Q: What does vdW-DF-cx give for a Ti substitutional on vanadium (Ti_V) in a sheet of V2CdBr6 (1 of 10 replaced)?
A: The electron affinity (EA) is 3.7 eV.

Task: estimate the r²SCAN result for the (100) surface of NbTe4 (space group P4/mcc) (13.0 Å film).
Answer: WF 4.9 eV

Task: estimate the HSEsol result for the neutral Sb vacancy (V_Sb) (5-fold site) in Ca2Rh4InSb3 (space group P-4m2) (supercell of 30 atoms).
Answer: electronic density of states near the Fermi level (within about 0.4 eV) 0.443 states/eV per atom

Q: What does GGA-PBEsol give for a (11-20) slab of Li2SrSe2 (space group P-3m1) (6.4 Å thick layer)?
A: The VBM depth below vacuum is 4.7 eV.